- Ce2ThCmO8 (#123): r²SCAN bulk modulus 187 GPa
- Gd5Lu3O12 (#148): r²SCAN bulk modulus 150 GPa
- potassium lanthanum fluoride (#62): r²SCAN bulk modulus 60 GPa
- Mn5O8 (C2/m): r²SCAN bulk modulus 161 GPa
- Be3WN4 (P-3m1): r²SCAN bulk modulus 175 GPa
- MgPdSn (#216): r²SCAN bulk modulus 87 GPa
- LaFe2P2 (I4/mmm): PBEsol bulk modulus 135 GPa
- Ag4PbMg13In2Te20 (#82): r2SCAN+rVV10 bulk modulus 40 GPa
- Mg2VRh4Al (#227): r²SCAN bulk modulus 184 GPa
- Cs4SnF3 (#217): r²SCAN bulk modulus 19 GPa
- AlZr3Ge2Te3 (#156): r2SCAN+rVV10 bulk modulus 56 GPa
- NiAs-type titanium monoantimonide: r²SCAN bulk modulus 94 GPa